Computed values

crystal & symmetry & method & remark & result \\
\hline
cubic PuAl$_{3}$ & - & HSE & not the ground state & net moment 1.34 μB/atom \\
MgPdBN & P4/nmm & PET-OMat-S (machine-learned potential) & without LO-TO splitting & top optical phonon 1431 cm-1 \\
CuAu$_{5}$ & C2/m & r2SCAN-L & - & density of states within about 0.2 eV of the Fermi level 0.278 states/eV per atom \\
BeCaTe$_{2}$ & I$\bar{4}$2d & r²SCAN & doubtful & mean electron mass 1.21 m_e \\
SrPdFeAl$_{5}$ & Imm2 & vdW-DF2 & doubtful: it includes the strain energy of another functional's geometry & energy of formation -0.45 eV/atom \\
SnCu$_{2}$SeS$_{2}$ & C2/m & GGA-PBEsol & - & volume 18.9 Å³/atom \\
Fe$_{4}$MnPd$_{2}$Ni & P4/mmm & GGA-PBEsol & - & density 9.189 g/cm³; mean distance to the nearest neighbour 2.532 Å; lattice constant a 5.120 Å; lattice constant c 3.791 Å; mean distance from the Mn site to its 12 nearest neighbours 2.619 Å \\
H2TeNF5 & P21, monoclinic & mBEEF & doubtful: it includes the strain energy of another functional's geometry & energy of formation -1.51 eV/atom \\
Ti$_{2}$MoPd & P4/mmm & EAM (force field) & - & shear modulus (Hill average) 56.42 GPa; Young's modulus (Hill average) 151.2 GPa; elastic constant C11 209.0 GPa; elastic constant C12 130.8 GPa; elastic constant C13 141.5 GPa; elastic constant C33 177.2 GPa \\
Ir$_{4}$Co$_{5}$Ni & P$\bar{6}$m2 & r²SCAN & - & net moment 1.11 μB/atom \\
MoCr2Ge & Ama2 & PET-OMat-S (machine-learned potential) & - & volume 13.2 Å³/atom \\
TaZr$_{2}$Ru$_{4}$Ge$_{2}$Si$_{2}$ & Immm & HSE & - & theoretical band gap 0.00 eV \\